Computed values

Pt2Si3 (Pnma) by r²SCAN => CIELAB lightness L* 76, CIELAB a* (+ red, − green) -2, b* value 7, C* (CIELAB color) 7
BaRhPdSb2 (P4/nmm) by r²SCAN => CIELAB lightness L* 71, CIELAB a* (+ red, − green) 6, b* value 6, C* (CIELAB color) 9
InSn2S4 (Cmmm) by r²SCAN => CIELAB lightness L* 66, CIELAB a* (+ red, − green) 1, b* value -3, C* (CIELAB color) 3
La2Ni3InSi4 (P-4m2) by r²SCAN => CIELAB lightness L* 74, CIELAB a* (+ red, − green) 0.00, b* value -1, C* (CIELAB color) 1
LaZn2Ge2 (P4/nmm) by r²SCAN => CIELAB lightness L* 81, CIELAB a* (+ red, − green) 0.00, b* value 1, C* (CIELAB color) 1
Zr3GaC2 (P63/mmc) by r²SCAN => CIELAB lightness L* 75, CIELAB a* (+ red, − green) -2, b* value 4, C* (CIELAB color) 5
LaInGa2 (P4/mmm) by r²SCAN => CIELAB lightness L* 89, CIELAB a* (+ red, − green) 0.00, b* value 1, C* (CIELAB color) 1
Y3Au2Si4 (C2/m) by r²SCAN => CIELAB lightness L* 75, CIELAB a* (+ red, − green) 0.00, b* value 4, C* (CIELAB color) 4